Calculated properties

formula	symmetry	case	theory	remark	result
Mg₄Y₅Ag intermetallic	P4/mmm	neutral vacancy on the Y sublattice (V_{Y}) (site 2 of 3), 40-atom cell	HSE12	-	mean density of states in a window of roughly ±0.4 eV centred on EF 0.709 states/eV per atom
Pd₄As (palladium arsenide)	P4̄2₁c	(001) face, 11.3 Å film	HSE06	doubtful: it includes the strain energy of another functional's geometry	surface energy γ 1.5 J/m²
WMo intermetallic	P4/nmm	(100) face, 8.9 Å film	PBEsol	-	calculated E_gap 0.0 eV
lithium gallium sulfide	I4̄2d	-	r2SCAN	-	median photon energy hν for optical transitions 7.068 eV
CaPdBN	P4/nmm	(100) surface, 13.1 Å film	HSE06	-	EA 3.0 eV
SrZn₂F₆ (strontium zinc fluoride)	C2/m	-	LDA	-	CBM effective mass 0.52 m_0
Sn₂Sb₂STe₄	P3̄m1	Br dopant on a Te site (Br_{Te}) (6-fold site), 1 in 16	optPBE-vdW	-	calculated HOMO-LUMO gap 0.000 eV
Ta₄AuC₃ (tantalum gold carbide)	P6₃/mmc	-	r2SCAN	-	enthalpy of formation -0.6 eV per atom